Calculated properties

With DFT (r2SCAN), we obtain for Fe6RhPd (Cmmm) a mean Bader charge (Fe) of 0.27 e, a mean Bader charge (Rh) of -0.83 e and a mean Bader charge (Pd) of -0.81 e. With DFT (r2SCAN), we obtain for CaCu3Ga2 (P6/mmm) a mean Bader charge (Ca) of 1.39 e, a mean Bader charge (Cu) of -0.38 e and a mean Bader charge (Ga) of -0.12 e. With DFT (r2SCAN), we obtain for K2SiH2F4 (C2/m) a mean Bader charge (K) of 0.90 e, a mean Bader charge (Si) of 3.22 e, a mean Bader charge (H) of -0.72 e and a mean Bader charge (F) of -0.89 e. With DFT (r2SCAN), we obtain for Sc4GeSbSe2 (P2/m) a mean Bader charge (Sc) of 1.61 e, a mean Bader charge (Ge) of -1.91 e, a mean Bader charge (Sb) of -1.62 e and a mean Bader charge (Se) of -1.46 e. Calculations on Rb2NbI2Cl4 (Fmmm) with r2SCAN+rVV10 yield a mean Bader charge (Rb) of 0.87 e, a mean Bader charge (Nb) of 2.04 e, a mean Bader charge (I) of -0.55 e and a mean Bader charge (Cl) of -0.67 e. With DFT (r2SCAN), we obtain for MgRh2O4 (Pnma) a mean Bader charge (Mg) of 1.77 e, a mean Bader charge (Rh) of 1.32 e and a mean Bader charge (O) of -1.10 e. With DFT (r2SCAN), we obtain for Sr2CaGe2N2 (P21/m) a mean Bader charge (Sr) of 1.41 e, a mean Bader charge (Ca) of 1.46 e, a mean Bader charge (Ge) of -0.33 e and a mean Bader charge (N) of -1.81 e. With r2SCAN+U, we obtain for BaSrNiF6 (P-31c) a mean Bader charge (Ba) of 1.75 e, a mean Bader charge (Sr) of 1.71 e, a mean Bader charge (Ni) of 1.48 e and a mean Bader charge (F) of -0.82 e. Calculations on Zr2TiGa (P4/mmm) with DFT (r2SCAN) yield a mean Bader charge (Zr) of 0.60 e, a mean Bader charge (Ti) of 0.40 e and a mean Bader charge (Ga) of -1.60 e. With DFT (r2SCAN), we obtain for Sr2NiAs2 (C2/m) a mean Bader charge (Sr) of 1.39 e, a mean Bader charge (Ni) of -0.31 e and a mean Bader charge (As) of -1.24 e. With r2SCAN+rVV10, we obtain for HgBeTe2 (Pmc21) a mean Bader charge (Hg) of 0.16 e, a mean Bader charge (Be) of 1.55 e and a mean Bader charge (Te) of -0.86 e. With DFT (r2SCAN), we obtain for langasite-type La3Ga5SnO14 a mean Bader charge (La) of 2.24 e, a mean Bader charge (Ga) of 1.92 e, a mean Bader charge (Sn) of 2.57 e and a mean Bader charge (O) of -1.35 e. Calculations on Ir3Ga2B (Pmm2) with DFT (r2SCAN) yield a mean Bader charge (Ir) of -0.63 e, a mean Bader charge (Ga) of 0.81 e and a mean Bader charge (B) of 0.26 e. Calculations on Ca4AgIn3 (P4/mmm) with DFT (r2SCAN) yield a mean Bader charge (Ca) of 1.31 e, a mean Bader charge (Ag) of -1.35 e and a mean Bader charge (In) of -1.30 e. With r2SCAN+rVV10, we obtain for C12H8ClNO2S2 (P-1) a mean Bader charge (C) of 0.00 e, a mean Bader charge (H) of 0.09 e, a mean Bader charge (O) of -0.50 e, a mean Bader charge (N) of 0.32 e, a mean Bader charge (S) of 0.11 e and a mean Bader charge (Cl) of -0.27 e. Calculations on Ru2VGe (Fm-3m) with DFT (r2SCAN) yield a mean Bader charge (Ru) of -0.68 e, a mean Bader charge (V) of 1.18 e and a mean Bader charge (Ge) of 0.18 e.